Calculated properties

At the anisotropic Eliashberg theory in PBEsol level, Ti3NbAl2 (P-3m1) shows a Tc (aniso. Eliashberg) of 5.2 K.